{"compound": "Cu2InGaO4", "space_group": "P-6m2, hexagonal", "method": "LDA", "me* [m_e]": 0.54}
{"compound": "BaBiBS4", "space_group": "C2/m, monoclinic", "method": "r²SCAN", "me* [m_e]": 0.59}
{"compound": "lithium triniobate", "space_group": "P2_1/c, monoclinic", "method": "optB88-vdW", "remark": "doubtful", "me* [m_e]": 2.27}
{"compound": "CsTlIn2ICl3", "space_group": "P1", "system": "P1 order with 45% unlike pairs", "method": "PBEsol", "me* [m_e]": 0.77}
{"compound": "CsIF", "space_group": "I4/mmm", "method": "LDA", "me* [m_e]": 0.76}
{"compound": "Pb6S5Se", "space_group": "C2/m, monoclinic", "method": "PBEsol", "remark": "doubtful", "me* [m_e]": 0.14}
{"compound": "triclinic tetrathiafulvalene (C6H4S4)", "system": "at 4.5 GPa", "method": "PBEsol+D3", "remark": "doubtful: the result may have an error that comes from the set-up or the analysis", "me* [m_e]": 1.82}
{"compound": "W3MoS8", "space_group": "Imm2, orthorhombic", "system": "at 2 GPa", "method": "r²SCAN+rVV10", "remark": "doubtful", "me* [m_e]": 0.55}